At the DFT (PBEsol) level, monoclinic ordered FeS₀.₅Se₀.₅ (P2₁/m, #11) shows a magnetization M of 0.0 μ_B/atom.
According to PBE+D3(BJ), HfVPtSe6 (P3m1) (+1% biaxial strain in the (11-20) plane) has a magnetization M of 0.1 μ_B/atom.
At the DFT (LDA) level, PtNi3 (Pmmm) (+2.4% uniaxial strain along [010]) shows a magnetization M of 0.5 μ_B/atom. In experiments on unstrained Ni0.75Pt0.25 (alloy), the saturation moment per atom is 0.44 μB.
According to DFT (r2SCAN), Rb2VGe3O9 (P63/m) has a magnetization M of 0.0 μ_B/atom.